Computed values

MgSnCSe (Aem2) by SCAN (remark: doubtful: it includes the strain energy of another functional's geometry) => energy relative to the I212121 order 51.78 meV/atom